Calculated properties

Q: What does HISS give for a complex of one oxygen vacancy and 2 additional hydrogen atoms near the boundary between an amorphous Al₂O₃ film and bixbyite-phase In₂O₃(001) (1.9 angstroms inside the Al₂O₃ (amorphous) from interface 1) (remark: one site in one model; shallow levels aren't counted; the passivant doesn't stay bonded at the defect; includes a wider rearrangement of the stack)?
A: The most stable charge state for E_F at the bixbyite In₂O₃ VBM is 4 e and the stable defect charge at E_F − E_VBM = E_g in bixbyite In₂O₃ is 2 e.